First-principles data

Task: estimate the PET-OMat-S (machine-learned potential) result for tetragonal YScRh$_2$Te$_2$ [P$\bar{4}$m2, tetragonal] (remark: without LO-TO splitting).
Answer: top zone-centre optical mode 227 cm-1